| compound | space group | theory | remark | formation energy per atom [eV atom⁻¹] |
|---|---|---|---|---|
| Ta4V6GaSi | P-3m1 | DFT-LDA | doubtful: it includes the strain energy of another functional's geometry | -0.3 |